short-circuited thin-film capacitor of (001)-oriented P4mm BaTiO3 contacted by the RuO2 planes of two SrRuO3(001) electrodes, ferroelectric thickness 13 cation layers, BaO terminal planes, cubic perovskite SrRuO3 contacts strained to match the film, ideally abrupt interfaces, one domain by r2SCAN+rVV10 (remark: not checked against measurements) => P_⊥(mid-film)/P_⊥(bulk) 43 %
WZ AlN(0001) between (0001)-oriented hafnium plates with no voltage across them, 8 cation planes thick, hcp Hf strained to fit the film, single domain by r2SCAN+rVV10 (remark: not checked against measurements; an interface reacted) => P_⊥(mid-film)/P_⊥(bulk) 101 %
polar orthorhombic Hf0.5Zr0.5O2(001) thin film (space group Pca2_1) with silicon-terminated CoSi2(001) top and bottom electrodes shorted together, 4-cation-layer single-domain film, chemically ordered alloy, fluorite-type CoSi2 electrodes strained to match it, atomically abrupt interfaces, cubic fluorite as the polarization reference by r2SCAN+rVV10 (remark: not checked against measurements; the electrode is strained by up to 5.1%; rough, as the film has no bulk-like middle) => P_⊥(mid-film)/P_⊥(bulk) 99 %
short-circuited MoN(0001)/ZrO2(111)/MoN(0001) capacitor with a polar Pca2_1 film and N-terminated electrodes, single-domain film of 6 cation layers, sharp interfaces, MoN (NiAs structure) strained to the film lattice, P relative to cubic fluorite by r2SCAN+rVV10 (remark: not checked against measurements; an electrode reconstructed; the film became distorted at an interface) => P_⊥(mid-film)/P_⊥(bulk) 82 %
a shorted capacitor of polar (Pca21) HfO2 (001) between NiO2-ended LaNiO3(001) electrodes, 8 cation planes thick, cubic perovskite LaNiO3 strained to fit the film, abrupt single-domain model, polarization counted from cubic fluorite by r2SCAN+rVV10 (remark: not checked against measurements; the electrode is strained by up to 6.6%; an electrode reconstructed; a band edge is near the Fermi level in r2SCAN+rVV10, so carriers may spill into the film) => P_⊥(mid-film)/P_⊥(bulk) 97 %
a shorted capacitor of wurtzite Al0.67Sc0.33N (0001) between Rh(110) electrodes, 8 cation planes thick, ordered alloy with zigzag chains of the rarer cation, fcc Rh strained to fit the film, abrupt single-domain model by r2SCAN+rVV10 (remark: not checked against measurements; the electrode is strained by up to 5.0%) => P_⊥(mid-film)/P_⊥(bulk) 94 %
shorted capacitor of polar (Pca21) Hf0.5Zr0.5O2 (001) on Ti-ended TiN(111) and under W(110), 8 cation planes thick, ordered alloy, rock-salt TiN and bcc W strained to fit the film, abrupt single-domain model, polarization counted from cubic fluorite, polarized away from the top interface by r2SCAN+rVV10 (remark: not checked against measurements; the film became distorted at an interface) => P_⊥(mid-film)/P_⊥(bulk) 82 %
short-circuited NiSi2(111)/wz-Al0.75Sc0.25N(0001)/NiSi2(111) heterostructure with each electrode terminated by its Si plane, 8 cation planes thick, ordered alloy with zigzag chains of the rarer cation, fluorite-type NiSi2 strained to fit the film, abrupt single-domain model by r2SCAN+rVV10 (remark: not checked against measurements) => P_⊥(mid-film)/P_⊥(bulk) 99 %